Q: What does r2SCAN give for intermetallic Ba2PdPtAu6 (space group C2/m)?
A: The CIE 1976 lightness is 76, the CIELAB a* is -2, the CIELAB b* is -1 and the CIE 1976 a,b chroma is 3.

Q: What does r2SCAN+rVV10 give for RuBr4 (space group Cmmm)?
A: The electron effective mass m* is 5.80 m0.

Task: estimate the HSE06 result for the uranium oxide U3O8 (space group Cmmm).
Answer: theoretical minimum vertical gap between the valence and conduction bands 2.71 eV

Q: What does r2SCAN give for the barium gallium silicide Ba2Ga7Si (space group P-4m2)?
A: The CIE 1976 lightness is 81, the CIELAB a* is 1, the CIELAB b* is -3 and the CIE 1976 a,b chroma is 3.

Task: estimate the r2SCAN+U+rVV10 shifted to the HSE06 gap result for V(C4O4)F·2H2O (space group P2_1/c).
Answer: threshold energy for direct absorption of 1 per micrometer 3.15 eV, theoretical offset of the absorption onset above the band gap 0.18 eV, threshold energy for direct absorption of 10 per micrometer 4.29 eV, linear absorption coefficient (direct transitions, 589 nm) 0.00 per μm and ideal solar cell efficiency for a 0.5 μm thick absorber with direct absorption only 2.1 %

Task: estimate the r2SCAN shifted to the HSE06 gap result for palmierite-type O8Sr3V2.
Answer: static index of refraction (electronic only) 1.95, ε∞ 3.80, refractive index at 589 nm 1.99, optical anisotropy Δn in the long-wavelength limit 0.026, birefringence Δn at 589 nm 0.027 and Abbe number Vd 32

Task: estimate the r2SCAN result for intermetallic Ca2Pd (space group I4/mcm).
Answer: average QTAIM charge of Ca 1.14 e and average QTAIM charge of Pd -2.11 e

Q: What does r2SCAN shifted to the HSE06 gap give for NaSb3F10 (space group P63)?
A: The real part of the refractive index at 589 nm with the electric field perpendicular to c is 1.66 and the nc(589 nm) is 1.59.